formula & symmetry & case & theory & volume [Å³ per atom] \\
\hline
Sr2Fe2Rh3B4 & Fmmm & - & r2SCAN meta-GGA & 14 \\
La2Ni17 & R-3m & - & r2SCAN meta-GGA & 13 \\
CeNi & Fd-3m & spin-restricted & r2SCAN meta-GGA & 17 \\
Ba5Ta2W2O13 & Cmcm & - & r2SCAN meta-GGA & 14 \\
L10-ordered MnGa & - & - & r2SCAN meta-GGA & 14 \\
LaMoGa & Pnma & - & r2SCAN meta-GGA & 22 \\
LiZrCo4 & F-43m & - & r2SCAN meta-GGA & 13 \\
SrW2O7 & P-1 & - & r2SCAN meta-GGA & 14 \\